Calculated properties

Compound; Space group; Theory; Unscreened Drude plasma energy [eV]; Unscreened plasma energy (minimum over polarisation directions) [eV]; Lowest volume plasmon energy Ep [eV]; Solar energy absorption of an opaque layer [%]; Visible light transmittance of a 10 nm film [%]; Width of the hyperbolic region [eV]
La2PtSi3; Fmmm, orthorhombic; r²SCAN; 2.76; 2.54; 14.29; 53; 27; 0.00